Simulation summary

Calculations on an O atom (bonded to 2 In and 2 Zn at 1.91 to 2.25 Å) in amorphous InGaZnO4 of low density (5.53 g/cm³) (defect-free, quenched sample 1) with HSE06 on r2SCAN geometries (remark: such values missed their lab check; a learned potential made the glass; the sign means little, as η is near 1) yield a ¹⁷O NMR quadrupolar coupling parameter C_Q of -1.94 MHz.